Calculated properties

At the transition-state theory with Eckart tunneling on PW6B95-D3(BJ)//ωB97X-D3(BJ) level, the gas-phase protolysis Pt(CH3)(cod)(OH) + H2O → Pt(cod)(OH)2 + CH4 (cod: 1,5-cyclooctadiene) (remark: the same calculation in ωB97M-V missed its lab check on rates) shows a log10 k at 100 °C (high-pressure limit, k in cm³ molecule⁻¹ s⁻¹) of -37.1, a log10 k at 200 °C (high-pressure limit, k in cm³ molecule⁻¹ s⁻¹) of -32.3, a log10 k at 300 °C (high-pressure limit, k in cm³ molecule⁻¹ s⁻¹) of -29.1 and a log10 k at 400 °C (high-pressure limit, k in cm³ molecule⁻¹ s⁻¹) of -26.8.
At the rev-vdW-DF2 level, the band of the Si-H stretch of SiH2 bonded to three Ir (the lower in wavenumber of 2 such; one mode per cell) at the reacting site before the step SiH3* → SiH2* + H* (earlier: SiH4 dissociates at its bond to H) on pristine Ir(111) (lateral cell size 1.0 nm²) (remark: not checked against measurements; one H had left the Si atom beforehand, which the equation doesn't show) shows an infrared intensity I$_{⊥}$ (per cell, field perpendicular to the surface plane) of 8.9 km/mol.
At the r²SCAN+rVV10 level, the reaction O-Zr(C5H5)(NMe2)2* + H2O → O-Zr(C5H5)(NMe2)(OH)* + HNMe2 (co-reactant's ligand exchange; following O-H* + ZrCp(NMe2)3 → O-Zr(C5H5)(NMe2)2* + HNMe2; the grafted Zr is bonded to two O of the surface) on amorphous InGaZnO4 with 6.9 OH per nm² (1.16 nm² cell) (remark: this method missed its lab check on barriers; a higher saddle may lie on the way; a lower path may exist; one patch of a glass that a learned potential made; the path ends above the lowest product, and the step's own rise may be far lower; the saddle may be that of another motion) shows an E$_{a}$,overall incl. desorption (largest energy increase from any state to a later one) of 1.71 eV.
According to HSE06 on r²SCAN geometries, an O atom (bonded to 3 Ga; 3.53 Å from the defect) at an O vacancy (charge +2; the missing O was bonded to 3 Ga; nearest metals Ga at 1.8 Å, Ga at 2.3 Å, Ga at 2.4 Å, Ga at 2.5 Å and In at 3.5 Å) in amorphous indium gallium oxide with an atomic In:Ga ratio of 1:5 (remark: such values missed their lab check; a learned potential made the glass) has a nuclear quadrupole coupling constant C_Q of ¹⁷O of 5.36 MHz.
At the rev-vdW-DF2 level, an ordered monolayer of the alkyne C10H18 (R-C≡CH → RCC* + ½ H2, R = octyl) on bare Pt(111) (5 molecules per nm², 1 per cell) (remark: this kind of calculation missed its lab check; such changes were mostly too negative) shows a change in work function after coating (Δφ) of -2.29 eV.
At the r²SCAN+rVV10 level, the etch step (*Si)(*SiH)2Si• + SF4(g) → (*Si)(*SiH)2SiF + SF3(g) (the dangling bond taking F from SF4) on slab of Si(110) whose top-layer atoms are each capped with one H (periodic slab with a lateral area of 1.25 nm²) (remark: not checked against measurements) shows a ΔE$_{ads}$ prior to reaction (< 0 when bound) of -0.49 eV and an energy change on forming the adsorbed products from the separated reactants of -1.94 eV.
At the r²SCAN + T-matrix and Boltzmann transport level, $\mathrm{Na_{Ga}}$ in GaSb (BTE-RTA, T = 300 K, n$_{def}$ = 1 × 10^20 cm^-3, charge q = -2, Na relaxed into a vacancy–Na_i-like complex, phonon–electron scattering omitted) (remark: this method missed its lab check on dopants that give free carriers; the defect's scattering is probably a little low) shows a ν at 50% cumulative κ$_{L}$ of 0.81 THz and a phonon MFP at 50% thermal conductivity accumulation of 370 nm.
At the G0W0@ωB97X-D3(BJ)//ωB97X-D3(BJ) level, gaseous GeH3(NHtBu) (name: (tert-butylamino)germane) (remark: not checked against measurements) shows a binding energy of the occupied level numbered 15 from the HOMO, degenerate sets counted once of 22.4 eV, a binding energy of the occupied level numbered 16 from the HOMO, degenerate sets counted once of 24.2 eV and a binding energy of the occupied level numbered 17 from the HOMO, degenerate sets counted once of 27.4 eV.
According to r²SCAN+rVV10, the band of the O-H stretch of weakly hydrogen-bonded OH bonded to Si (mixed with the O-H stretch of OH bonded to Si; the higher in wavenumber of 2 such; one mode per cell) at the reacting site after the step O-SiMe3* + AlMe3 → O-AlMe2* + SiMe4 (earlier: SiMe3(NMe2) binds at O-H and loses NMe2 as HNMe2) on Q³ α-cristobalite SiO$_{2}$(101) surface (4.9 SiOH nm⁻²) (lateral cell size 1.6 nm²) (remark: such values missed their lab check in r2SCAN+rVV10; the product may have lower forms) has a vibrational frequency in the harmonic approximation of 3779 cm-1 and a vibrational wavenumber in the harmonic approximation with hydrogen exchanged for deuterium of 2753 cm-1.
At the r²SCAN level, $\mathrm{Nb_{Be}}$ in wurtzite BeO [P6$_{3}$mc, hexagonal] (remark: may be far off, from a poor partition) shows a Q$_{Bader}$(Nb), q = +3 of 2.79 e, a Q$_{Bader}$(Nb), q = +2 of 2.40 e, a Q$_{Bader}$(Nb), q = +1 of 1.94 e, a Q$_{Bader}$(Nb), q = -1 of 0.86 e, a Q$_{Bader}$(Nb), q = -2 of 0.23 e and a Q$_{Bader}$(Nb), q = -3 of -0.49 e.
At the rev-vdW-DF2 level, an ordered monolayer of the thiol C10H5F17S (R-SH → RS* + H*, R = 1H,1H,2H,2H-perfluorodecyl, H* on a surface anion) on bare tetragonal SrTiO3(001), SrO-ended (packing density 3.3 molecules/nm², 1 per supercell) (remark: this kind of calculation missed its lab check; such changes were mostly too negative) shows a surface-dipole contribution to the work function change on coating (vacuum-level step, no band bending) of 4.19 eV.
At the rev-vdW-DF2 level, Mo(PhEt)2 adsorbed on Mo(321) precovered with 7.8 H per nm² (1.67 nm² cell, PhEt: ethylbenzene) (remark: an adsorbate's ring lies on the surface, and has nearly left its metal) shows a nearest-neighbour distance from adsorbate Mo to surface Mo of 2.59 Å, a closest C(ads)–Mo(surf) contact of 2.20 Å, a largest C-C bond length inside the adsorbate of 1.54 Å and a longest Mo-C bond length in the adsorbate of 2.65 Å.
At the B3LYP-D4/C-PCM with no outer waters level, [Au(NO$_{3}$)$_{2}$(H$_{2}$O)$_{2}$]⁺ in aqueous solution (square planar, singlet, ligand bound by 2 O; ligand, in any protonation state: nitrate) shows an Au–O(ligand) bond length of 1.989 Å and an Au–O(water) bond distance of 2.046 Å.
At the HSE06 on r²SCAN geometries level, a Zn atom (bonded to 4 O; 2.76 Å from the defect) at an O vacancy (charge +2; the missing O was bonded to 4 Zn; nearest metals Zn at 2.1 Å, Zn at 2.6 Å, Zn at 2.7 Å, Zn at 2.8 Å and Zn at 3.4 Å) in amorphous gallium zinc oxide with an atomic Ga:Zn ratio of 1:5 (remark: such values missed their lab check; a learned potential made the glass) shows a QCC C_Q for Zn-67 of 41.6 MHz.
At the rev-vdW-DF2 level, the reaction CoCp(CO)2* + O* → Co(CO)2* + cyclo[CH(O)CHCHCHCH]* on Co(0001) (remark: this method puts whole depositions too far uphill) shows a ΔE$_{r}$ (each adsorbed species calculated separately) of 1.07 eV.
At the DD-RSH-CAM level, Bi on Ga's site in GaAl3P4 [P-43m] (an ordered alloy) shows a minimum Bi–P interatomic distance in charge state +2 of 2.58 Å, an off-centre displacement of the Bi atom at charge +2 of 0.00 Å, a minimum Bi–P interatomic distance in charge state +1 of 2.63 Å, an off-centre displacement of the Bi atom at charge +1 of 0.01 Å, a minimum Bi–P interatomic distance in charge state 0 of 2.69 Å and an off-centre displacement of the Bi atom at charge 0 of 0.01 Å.
According to HSE, $\mathrm{Ta_{i}}$ in GaAs (ground-state configuration in each charge state) has a relaxation volume in charge state 0 of 12.1 Å^3, a rate of change of formation energy with (001) in-plane biaxial tensile strain at charge 0 of -63 meV/%, a rate of change of the formation energy with uniaxial-stress tensile strain along [110], q = 0, lowest value over orientations of -47 meV/% and a highest slope of formation energy vs. tensile strain among defect orientations, uniaxial stress along [110], charge 0 of -14 meV/%.
At the HISS level, hydrogen interstitial (H_i) in a-In-Al-Zn-O with In:Al:Zn = 3:1:2 (Fermi energy at E$_{C}$, chemical potential set by ½H$_{2}$) (remark: a learned potential made the glass; not checked against measurements) shows a std. dev. over samples of E$_{f}$ at the most stable site, charge +1 of 0.14 eV and a SD over samples of E$_{f}$ at the most stable site (q = -1, hydride only at q = -1) of 0.15 eV.
According to harmonic transition-state theory on rev-vdW-DF2, the reaction CoH(PF3)4* + H* → Co(PF3)4* + H2* on Co/Si-terminated CoSi(100) precovered with 10.2 H per nm² (1.56 nm² cell) (remark: this method missed its lab check on clean surfaces' barriers; may be too fast, as any rise to the separated fragments isn't counted) has a log₁₀(k$_{1}$/s⁻¹), forward step, per site with θ = 1 for each adsorbed reactant, T = 200 °C of 7.3, a log₁₀(k$_{1}$/s⁻¹), forward step, per site with θ = 1 for each adsorbed reactant, T = 300 °C of 8.3 and a log₁₀(k$_{1}$/s⁻¹), forward step, per site with θ = 1 for each adsorbed reactant, T = 400 °C of 8.9.
According to DD-RSH-CAM, $\mathrm{Pt_{Sb}}$ in orthorhombic Sb$_{2}$Se$_{3}$ [Pnma, orthorhombic] (4c Wyckoff site, 6 Se neighbors, mean distance 2.95 Å) (remark: spin-orbit coupling matters here, and is left out; less sure for a partly filled d or f shell; a charge may not be stable) has a transition level (+3/-1) above E$_{v}$ of 0.30 eV, a transition level (+3/-1) below E$_{c}$ of 1.07 eV, a transition level (-1/-3) above E$_{v}$ of 1.23 eV and a transition level (-1/-3) below E$_{c}$ of 0.14 eV.
According to r²SCAN, $\mathrm{Sc_{Mg}}$ in MgO (total magnetic moment 0 μB for q = +1 and 1 μB for q = 0) (remark: such values missed their lab check) has a relaxation energy in charge state +1, from the equilibrium geometry of charge state 0 of 1.26 eV, a HR factor, q = +1, starting at the q = 0 geometry of 16, an effective phonon energy at charge +1, +1/0 configuration coordinate of 75 meV, an effective phonon energy at charge 0, +1/0 configuration coordinate of 69 meV and a 0 K emission peak width (FWHM) for capture of a VBM hole by the 0 charge state of 0.75 eV.
At the ωB97X-D3(BJ) level, WBr₄F + HF → WBr₃F₂ + HBr (gas-phase protonolysis) shows a change in entropy from reactants to products at 298 K and 1 bar of 5.3 J/(mol K) and a zero-point energy correction to the reaction enthalpy of -4.4 kJ mol⁻¹.
At the HSE level, $\mathrm{C_{Al}}$–$\mathrm{Zn_{Al}}$ in α-Al$_{2}$O$_{3}$ (charge +1, spin 1/2, about C1 symmetry, nucleus: O with 4 Al at 1.87 to 2.02 Å, 2.53 Å from the atom with the most spin) shows a site-projected net spin of p character (PAW sphere) of 0.075 electrons.
At the RPBE level, a Ti adatom on Rh(100) (remark: the same calculation in r2SCAN+rVV10 missed its lab check on barriers) shows an adatom migration barrier for hopping in the most favorable direction of 0.670 eV and a surface exchange barrier of 1.088 eV.